Computed values

| compound | space group | theory | result |
|---|---|---|---|
| LaBaTe4 | C2/m | r2SCAN+rVV10 | quadrupole coupling size (La) 4.77 MHz; highest NQR line (La) 0.993 MHz |
| Sm3NiGaS7 | P63 | DFT-r2SCAN | quadrupole coupling size (Ga) 0.858 MHz; highest NQR line (Ga) 0.429 MHz |
| UCaRbI6 | P-31c | r2SCAN+U | quadrupole coupling size (Ca) 0.149 MHz; highest NQR line (Ca) 0.032 MHz; field gradient Vzz (I) -12.2 ×10²¹ V/m²; field gradient's asymmetry (I) 0.40; quadrupole coupling size (I) 203 MHz; highest NQR line (I) 59.2 MHz |
| Zn2Pd2Zr | C2/m | DFT-r2SCAN | quadrupole coupling size (Pd) 68.8 MHz; highest NQR line (Pd) 20.4 MHz; field gradient Vzz (Zn) -1.37 ×10²¹ V/m²; field gradient's asymmetry (Zn) 0.53; quadrupole coupling size (Zn) 4.05 MHz; highest NQR line (Zn) 1.16 MHz |
| Mg2Ni3P | R-3m | DFT-r2SCAN | quadrupole coupling size (Ni) 20.2 MHz; highest NQR line (Ni) 10.5 MHz; field gradient Vzz (P) -1.77 ×10²¹ V/m²; field gradient's asymmetry (P) 0.00 |
| InCa8N4 | I4/m | DFT-r2SCAN | quadrupole coupling size (N) 0.481 MHz; highest NQR line (N) 0.477 MHz |
| KNH2SO3 | Pbcm | DFT-r2SCAN | quadrupole coupling size (N) 4.24 MHz; highest NQR line (N) 3.57 MHz; field gradient Vzz (H) 3.31 ×10²¹ V/m²; field gradient's asymmetry (H) 0.13; quadrupole coupling size (H) 0.229 MHz; highest NQR line (H) 0.179 MHz |
| Al4InAu3Ba2 | P-4m2 | DFT-r2SCAN | quadrupole coupling size (In) 241 MHz; highest NQR line (In) 40.2 MHz |
| MnMgB4 | Pbam | DFT-r2SCAN | quadrupole coupling size (Mn) 33.5 MHz; highest NQR line (Mn) 9.82 MHz |
| Sn4NbTa | I4/mcm | DFT-r2SCAN | quadrupole coupling size (Nb) 65.3 MHz; highest NQR line (Nb) 10.9 MHz; field gradient Vzz (Sn) -20.0 ×10²¹ V/m²; field gradient's asymmetry (Sn) 0.20 |
| NbHf2Se6 | C2/m | r2SCAN+rVV10 | quadrupole coupling size (Nb) 47.1 MHz; highest NQR line (Nb) 7.60 MHz |
| BaPdGe2 | R-3m | DFT-r2SCAN | quadrupole coupling size (Pd) 75.7 MHz; highest NQR line (Pd) 22.7 MHz; field gradient Vzz (Ge) -1.44 ×10²¹ V/m²; field gradient's asymmetry (Ge) 0.00; quadrupole coupling size (Ge) 6.82 MHz; highest NQR line (Ge) 1.14 MHz |
| NiPdPt2 | R-3m | DFT-r2SCAN | quadrupole coupling size (Pd) 45.1 MHz; highest NQR line (Pd) 13.5 MHz |
| Al3Ag2NiZr2Hf | Amm2 | DFT-r2SCAN | quadrupole coupling size (Zr) 22.2 MHz; highest NQR line (Zr) 6.18 MHz; field gradient Vzz (Ni) -2.75 ×10²¹ V/m²; field gradient's asymmetry (Ni) 0.13; quadrupole coupling size (Ni) 10.8 MHz; highest NQR line (Ni) 5.41 MHz |
| HgNa2GeS4 | I-4 | r2SCAN+rVV10 | quadrupole coupling size (S) 22.5 MHz; highest NQR line (S) 12.2 MHz |
| Li2CsI3 | Cmcm | r2SCAN+rVV10 | quadrupole coupling size (Li) 0.052 MHz; highest NQR line (Li) 0.029 MHz |